Calculated properties

| compound | symmetry | system | method | result |
|---|---|---|---|---|
| NaMgBO3 | C2/c, monoclinic | free holes | r2SCAN + spin-orbit coupling | Seebeck coefficient at 900 K (doping 1e+18 per cm³) 778 μV/K; Seebeck coefficient at 900 K (doping 1e+19 per cm³) 580 μV/K; Seebeck coefficient at 900 K (doping 1e+20 per cm³) 382 μV/K; Seebeck coefficient at 900 K (doping 1e+21 per cm³) 192 μV/K |
| Cu3(AsO4)2 | P-1, triclinic | - | r2SCAN and HSE06 | strongest infrared line 708 cm-1; strongest infrared line's intensity 1552 km/mol; total infrared intensity 6952 km/mol; highest polar longitudinal frequency 936 cm-1 |
| KAgZrSeS2 | P21/m | - | r2SCAN | highest phonon frequency 328 cm-1; highest longitudinal phonon frequency at gamma 328 cm-1; mean phonon frequency 158 cm-1; Debye temperature of the mean phonon frequency 304 K; widest phonon gap 0 cm-1; zero point energy 29.5 meV/atom |
| MgZrN2 | R-3m, rhombohedral | electrons as charge carriers | HSE06 + spin-orbit coupling | Seebeck coefficient at 900 K (doping 1e+18 per cm³) -634 μV/K; Seebeck coefficient at 900 K (doping 1e+19 per cm³) -436 μV/K; Seebeck coefficient at 900 K (doping 1e+20 per cm³) -243 μV/K; Seebeck coefficient at 900 K (doping 1e+21 per cm³) -88 μV/K |